DFT results

Calculations on KAgO2 in Cmcm with r²SCAN yield a density of 3.97 g/cm³, an energy above competing phases of 8 meV/atom and a cohesive energy of 3.13 eV/atom.

Calculations on Al₂Se₃ in Pca2₁ with HSEsol yield a net moment of 0.00 μB per atom.

Experiment gives MnNiSb (F-43m) an ordered moment of 3.85 μB (half-Heusler, for Mn, spin moment only, XMCD sum rules) and a saturation magnetisation of 0.84 T (cubic, 298 K). With r²SCAN, we obtain for half-Heusler MnNiSb in F4̄3m a largest atomic moment of 3.88 μB, a magnetisation of 0.93 T, a size of the spin polarisation at Fermi level of 56 % and a lead of parallel spins over the best other order of 162.5 meV per magnetic atom.

With r²SCAN+rVV10, we obtain for KPd3Te3 in Immm an energy of formation of -0.43 eV per atom.

With r²SCAN+rVV10, we obtain for AgRuF₇ in C2/c a largest atomic moment of 1.56 μB, a magnetisation of 0.00 T and a lead of parallel spins over the best other order of -65 meV per magnetic atom.

Calculations on Sr₅CaPb₃ in Imm2 with r²SCAN yield an energy of formation of -0.69 eV per atom.

With GGA-PBE, we obtain for Ti3VFe2P3 in Amm2 a density of 5.81 g/cm³, an energy above competing phases of 34 meV/atom, a cohesive energy of 5.67 eV/atom and a states at Fermi level of 0.74 per eV per atom.

With r²SCAN+rVV10, we obtain for RbHoF₄ in P6/mmm a density of 4.93 g/cm³ and an energy above competing phases of 103 meV/atom.

Calculations on NiCuSi in P6̄2m with r²SCAN yield a net moment of 0.00 μB per atom.

Calculations on Li3AlMo2O6 in P1 with r²SCAN+U yield an energy of formation of -2.33 eV per atom.

Calculations on Li₂NiGeO₄ in Pmn2₁ with r²SCAN+U yield an energy of formation of -1.93 eV per atom.

Calculations on CsBrF₄ in P4/mmm with HSE yield an energy of formation of -1.63 eV per atom.